compound & space group & case & theory & remark & result \\
\hline
Hf$_{0.5}$Zr$_{0.5}$O$_2$ (polar orthorhombic, No. 29) doped with Y and V on 9.38% and 9.38% of the cation sites respectively & - & fully relaxed, single Hf$_{13}$Zr$_{13}$Y$_3$V$_3$O$_{64}$ SQS & r²SCAN+rVV10 & the polar phase is strongly distorted & effective coordination number (ECN) of Y 6.6; average first-shell bond length of Y 2.268 Å; effective coordination number (ECN) of Hf 6.2; average first-shell bond length of Hf 2.109 Å; effective coordination number (ECN) of Zr 6.3; average first-shell bond length of Zr 2.130 Å \\
cobalt disilicide & Fm-3m & Cr interstitial migration & optB86b-vdW on r²SCAN geometries & not checked against measurements & migration energy for three-dimensional diffusion 3.11 eV; transition-state solution energy of Cr, highest saddle, vs. elemental bulk Cr 2.72 eV \\
alpha-aluminum oxide & - & Co$_\text{Al}$, charge -2, spin 1, about C3 symmetry, nucleus: O with 4 Al at 1.81 to 2.08 Å, 4.23 Å from the atom with the most spin, mean of 3 alike & DFT-HSE06 & - & ¹⁷O principal hyperfine coupling constant (smallest in magnitude) -0.69 MHz; oxygen-17 hyperfine interaction tensor eigenvalue with the middle absolute value -0.74 MHz; principal component of A(¹⁷O) with the largest absolute value -1.25 MHz; core-polarisation term of the isotropic ¹⁷O HFCC 0.03 MHz \\
Co(acac)3* + O* → Co(acac)2* + CH$_3$C(O)$_2$CHC(CH$_3$)O* on Co(0001) & - & acac: acetylacetonate & harmonic transition-state theory on optB88-vdW//rev-vdW-DF2 & the same calculation in rev-vdW-DF2 missed its lab check on barriers; the barrier may be far too high, as the path may not begin at the reactant's lowest pose; DFT didn't follow the whole path & log10 of the forward reaction rate per site in s⁻¹ at unit coverages and 200 °C -5.2; log10 of the forward reaction rate per site in s⁻¹ at unit coverages and 300 °C -1.9; log10 of the forward reaction rate per site in s⁻¹ at unit coverages and 400 °C 0.4; log10 of the backward rate constant in site⁻¹ s⁻¹ at 300 °C and unit coverages 3.5 \\
a-InGaZnO (In:Ga:Zn = 2:1:2) & - & Zn atom (bonded to 5 O at 1.96 to 2.17 Å), pristine, quenched model 7 & HSE06 on r²SCAN geometries & such values missed their lab check; a learned potential made the glass & ⁶⁷Zn NQCC (C_Q) -8.6 MHz \\
InGaZnO$_4$ quenched into the amorphous state at 3 K ps⁻¹ & - & O atom (bonded to 2 In and 1 Zn; 3.64 Å from the defect) at an O vacancy with one H 4.4 Å away (charge +1; as H on metal; the missing O was bonded to 2 Ga and 1 Zn; the metals nearest to the vacant site are Ga at 1.8 Å, Ga at 2.0 Å, Zn at 2.7 Å, Zn at 2.9 Å and Zn at 3.2 Å) & DFT-r2SCAN & not checked against measurements; a learned potential made the glass; without the cell's charged background, about 0.2 eV higher per unit of positive charge; with the core hole its sign may differ & initial-state ΔBE(O 1s) vs. the O mean in the defect-free film -0.47 eV; initial-state ΔBE(O 1s) vs. the same atom without the defect 0.18 eV \\
reaction HCOOH* → HCO* + OH* on Ru(0001) precovered with 1.9 chd per nm² & - & 1.59 nm² cell, chd: 1,3-cyclohexadiene & r²SCAN+rVV10//rev-vdW-DF2 & the same calculation in rev-vdW-DF2 missed its lab check on clean surfaces' barriers; any barrier to entering the layer is left out & E$_{TS}$ relative to the gas-phase reactant -0.66 eV \\
the gas-phase protolysis Cu(dmap)2 + (CH3)2NNH2 → Cu(CH3N(CH3)NH)(dmap) + Hdmap & - & Hdmap: 1-dimethylamino-2-propanol, dmap: 1-dimethylamino-2-propoxide & transition-state theory with Eckart tunneling on r²SCAN-D4//ωB97X-D3(BJ) & the same calculation in ωB97M-V missed its lab check on rates & log10(k$_∞$/cm³ molecule⁻¹ s⁻¹) at 100 °C -18.8; log10(k$_∞$/cm³ molecule⁻¹ s⁻¹) at 200 °C -18.0; log10(k$_∞$/cm³ molecule⁻¹ s⁻¹) at 300 °C -17.7; log10(k$_∞$/cm³ molecule⁻¹ s⁻¹) at 400 °C -17.4 \\
C & Fd-3m & Y on C's site, charge 0, spin 1/2, about Cs symmetry, nucleus: C with 3 C at 1.46 to 1.50 Å and 1 Y at 1.94 Å, with the most spin, mean of 2 alike & r²SCAN on HSE06 geometries & - & ∫(ρ↑ − ρ↓) dV over the atom's Voronoi cell 0.308 electrons \\
Al(CH$_3$)(OH)$_2$···H$_2$O precursor complex on the gas-phase protolysis pathway to Al(OH)$_3$ + CH$_4$ & - & singlet state & ωB97X-D3(BJ) & - & Al–C distance (bond broken in the reaction) 1.95 Å; Mayer bond index of the Al-C bond that the reaction cleaves 1.07; H–O distance (bond broken in the reaction) 0.97 Å; Mayer bond index of the H-O bond that the reaction cleaves 0.94; Al-O internuclear distance for the bond formed in going from reactants to products 1.99 Å; Mayer bond order (MBO) of the Al–O bond created during the reaction 0.51 \\
α-cristobalite SiO$_2$(101) with 4.9 Q³ silanols/nm² & - & O atom (in C3H8O3V; bonded to V; accepting an H bond from O) of the adsorbed product of the step O-VO(OiPr)2* + H2O → O-VO(OH)(OiPr)* + iPrOH (earlier: VO(OiPr)3 binds at O-H and loses OiPr as iPrOH), adsorption density 0.61 nm⁻² & HSE06 ΔSCF on r²SCAN+rVV10 geometries & not checked against measurements; the product may have lower forms & core-level O 1s binding-energy shift (relative to O bonded to V in gaseous VO(OiPr)3) 0.50 eV \\
pristine monoclinic ZrO$_2$(-111) & - & ligand transfer O* + BBr3 → O-BBr2* + Br*, which hands Br to a top Zr atom (originally bonded to 6 O), surface area of 1.33 nm² per cell & ωB97M-V//r²SCAN+rVV10 & not checked against measurements; a higher saddle may lie on the way; the ligand ends on another atom; the saddle covers only a later part of the step & E(TS) − E(adsorbed state) 0.03 eV; transition-state energy relative to the separated reactants -3.24 eV \\
amorphous GaZnO_x (Ga/Zn = 2/1) & - & O atom (bonded to 3 Ga; 2.83 Å from the defect) at interstitial H (charge +1; as a hydroxyl; nearest metals Ga at 2.4 Å, Zn at 2.4 Å, Ga at 2.6 Å, Ga at 3.1 Å and Ga at 3.3 Å) & DFT-r2SCAN & such values missed their lab check; a learned potential made the glass & ¹⁷O quadrupole coupling constant (C_Q) 5.80 MHz; electric field gradient asymmetry parameter 0.50 \\
amorphous InZnO_x (In/Zn = 5/1) & - & O atom (neighbours In at 2.10 Å (which has 5 O), In at 2.14 Å (5 O), In at 2.20 Å (5 O), In at 2.55 Å (7 O)), no defects, quench #3, broadening = 1 eV, energy calibrated to expt. ZnO peak & LAK with a full core hole on r²SCAN geometries & not checked against measurements; a learned potential made the glass & oxygen K-edge photoabsorption cross section at peak 1 of 2 1.10 Mb; O K-edge XAS peak cross-section (peak 2 of 2) 0.83 Mb \\
the reaction Ni(CH2CHCH2)(Cp)* → Ni(cyclo[CCHCHCHCH])(CH2CHCH2)* + H* on Ni/Si-terminated NiSi(111) precovered with 4.3 I per nm² & - & 1.16 nm² cell & r²SCAN+rVV10//rev-vdW-DF2 & the same calculation in rev-vdW-DF2 missed its lab check on clean surfaces' barriers; the barrier may be too high, as the path starts above the reactants' lowest state; the layer rearranges into a higher form than its reference, and a lower one may exist; any barrier to entering the layer is left out & E$_{TS}$ relative to the gas-phase reactant -0.04 eV \\
one Cd atom on free-standing monolayer GaSe with one Se vacancy in the upper face & - & - & r²SCAN+rVV10 & this method missed its lab check; a lower state that displaces an atom of the sheet isn't counted & E$_b$ at the lowest-energy site, relative to the free atom (positive = bound) 0.32 eV; most favorable site energy measured from bulk cadmium 1.00 eV; energy at the most stable site relative to an adatom on the pristine sheet -0.16 eV \\
tetragonal rutile tin dioxide & - & Co$_\text{Sn}$, total magnetic moment 2 μB for q = +1 and 1 μB for q = 0 & HISS & the spin is unsure & ΔQ (+1/0) 3.10 amu^½ Å; largest atomic displacement between the +1 and 0 charge states 0.17 Å \\
wurtzite AlN & P63mc & B on Al's site next to a vacancy of N, net spin 1 μB at charge 0 and 0 μB at charge -1 & DFT-HSE06 & - & ΔQ (0/-1) 4.62 amu^½ Å; largest atomic displacement between the 0 and -1 charge states 0.96 Å \\
4H-silicon carbide & - & nearest-neighbor C$_\text{i}$–C$_\text{i}$ pair, total magnetic moment 1 μB for q = +1 and 0 μB for q = 0 & DFT-HSE06 & - & ΔQ (+1/0) 0.76 amu^½ Å; largest atomic displacement between the +1 and 0 charge states 0.08 Å \\
isolated Sb adatom at the A-type step (square microfacet) of Al(111) & - & - & DFT-PBEsol & the same calculation in r2SCAN+rVV10 missed its lab check on barriers & diffusion barrier for hops on the terrace above the step 0.191 eV; edge-diffusion activation barrier at the lower step edge (hop mechanism) 0.356 eV; hopping barrier for interlayer transport down the step, measured from the upper-edge site 0.507 eV; Ehrlich–Schwoebel barrier for hopping (step-descent saddle energy minus terrace saddle energy) 0.319 eV; step-down diffusion barrier via atomic exchange, relative to the upper-edge site 0.399 eV; ES barrier for descent by exchange, E$_{saddle}$(step) − E$_{saddle}$(terrace) 0.211 eV \\
Al(N(CH$_3$)$_2$)2(Me-AMD) adsorbed on the Al/Ru-terminated RuAl(110) surface & - & Me-amd: N,N'-dimethylacetamidinate & detailed balance with unit sticking on optB88-vdW//rev-vdW-DF2 & the same calculation in rev-vdW-DF2 missed its lab check on binding energies & log₁₀ of the desorption rate coefficient in s⁻¹ at 200 °C -4.9; log₁₀ of the desorption rate coefficient in s⁻¹ at 300 °C 0.0; log₁₀ of the desorption rate coefficient in s⁻¹ at 400 °C 3.4 \\
HZO & Pc & nearest-neighbor F$_\text{O}$–La$_\text{Zr}$ pair, polar orthorhombic phase, Hf and Zr in alternate (001) planes, charge -1, spin 1/2, on the O site with 1 Hf and 2 Zr at a mean 2.11 Å, about C1 symmetry, nucleus: La with 7 O at 2.21 to 2.91 Å and 1 F at 2.45 Å, part of the defect, 4.02 Å from the atom with the most spin & DFT-HSE06 & hardly checked against measurements for such a metal; this charge is never the stable one; the isotropic part lacks core polarization & ¹³⁹La isotropic hyperfine coupling constant -1.06 MHz; b(¹³⁹La) (A∥ = a$_{iso}$ + 2b) 0.16 MHz \\
SiHCH$_3$* dissociation into CH$_3$* and SiH* on the Si/Ti-terminated Ti$_5$Si$_3$(0001) surface & - & - & rev-vdW-DF2 & this method missed its lab check; the program warned about an electronic state; the barrier may be too low, as DFT didn't follow the whole path & activation energy from the adsorbed reactant 1.06 eV \\
monoclinic hafnia & - & nearest-neighbor La$_\text{Hf}$–Cu$_\text{i}$ pair, in the q = 0 charge state & DFT-r2SCAN & such values missed their lab check & O 1s BE shift vs. defect-free bulk in the initial-state approximation (single atom 3.2 Å from the defect centre, higher-valued of 2 environments at this distance) 0.62 eV; initial-state ΔE$_B$(O 1s), defective minus perfect crystal, for a single atom 3.4 Å from the defect centre (lower signed value of 2 site types there) -0.18 eV; O 1s BE shift vs. defect-free bulk in the initial-state approximation (single atom 3.4 Å from the defect centre, higher-valued of 2 environments at this distance) 0.07 eV; defect-induced change in the 1s binding energy of one oxygen atom 3.7 Å from the center of the defect (initial-state model, relative to the perfect crystal) 0.07 eV; defect-induced change in the 1s binding energy of one oxygen atom 3.8 Å from the center of the defect (initial-state model, relative to the perfect crystal) -0.20 eV; defect-induced change in the 1s binding energy of one oxygen atom 4.2 Å from the center of the defect (initial-state model, relative to the perfect crystal) -0.23 eV \\
HfSiO4 & I41/amd & Se on O's site, with the pure elements as reservoirs & DFT-HSE06 & an unsure finite-size correction; not checked against measurements & E$_f$(q = +6, E$_F$ = E$_{VBM}$) -3.33 eV \\
β-silicon nitride & - & nearest-neighbor Ti$_\text{Si}$–V$_\text{N}$ pair, at the N site with 3 Si neighbors (average distance 1.74 Å), spin moment 1 μB in the -2 charge state and 2 μB in the -3 charge state & DFT-r2SCAN & the spin is unsure; this method missed its lab check & transition level ε(-2/-3) measured from the VBM 4.89 eV; transition level ε(-2/-3) measured down from the CBM 0.10 eV \\
F_O in amorphous In-Ga-Zn-O (In:Ga:Zn = 10:1:1) & - & - & HISS & a learned potential made the glass; not checked against measurements; the sites that gave a value needn't be typical & RMS deviation of the O vacancy filling reaction energy from its site average (source ½F$_2$, q = 0 unfilled and +1 filled, electron chemical potential at the CBM) 0.66 eV \\
O-site N in amorphous Ga-Zn mixed oxide ([Ga]:[Zn] = 1:2) & - & averaged over sites, E$_F$ = CBM, ½N$_2$ and ½O$_2$ references & DFT-HSE06 & a learned potential made the glass; not checked against measurements, and a related check on crystals missed & energy of formation for charge state +1 5.98 eV; energy of formation for charge state -1 3.46 eV \\
ZrO$_2$ on SiO$_2$ (both amorphous) & - & O atom (bonded to 1 Si at 1.64 Å and 2 Zr at 2.08 to 2.75 Å; 3.5 Å from the defect's centre; 0.9 Å into the amorphous SiO2 from the interface) at interstitial H (charge +1; 2.0 Å into the amorphous SiO2 from the interface) in a stack & HSE06 ΔSCF & atoms' shifts narrowly missed their lab check; one small model of the interface; includes this model's interface dipole & O 1s binding energy shift relative to the average inside the defect-free amorphous ZrO$_2$ 0.98 eV \\
H$_2$ adsorbed on an IrSi(011) slab (axes b < a < c), Si-terminated and precovered with 8.9 Cl per nm² & - & in-plane cell area 1.57 nm² & rev-vdW-DF2 & - & total net Bader charge summed over the adsorbate atoms 0.06 e; work-function difference between the surface with and without the adsorbate -0.04 eV; highest harmonic wavenumber of the adsorbate 2786 cm⁻¹ \\
polar orthorhombic (Pca21) HfO$_2$ with Tb on 12.5% of the cation sites and compensating vacancies on 3.12% of the O sites & - & zero external stress, single Hf$_{28}$Tb$_4$O$_{62}$ SQS cell, lowest-lying free (unconstrained) switching path found, 32-f.u. cell & DFT-PBEsol & not checked against measurements; its saddle is one of uniform reversal & polarization switching barrier 35.6 meV per formula unit \\
bare TiC(100) & - & ordered monolayer of the phosphonic acid C6H7O3P (R-PO(OH)2 → RPO3H* + ½ H2, R = phenyl), 4.29 molecules per nm², 2 per cell & rev-vdW-DF2 & not checked against measurements & monolayer formation energy per molecule from the uncoated substrate and the vapor (negative values favorable) -2.05 eV; area-normalised energy of reaction between the uncoated substrate and the vapour (negative when exothermic) -8.8 eV/nm²; Φ$_{bare}$ 4.69 eV \\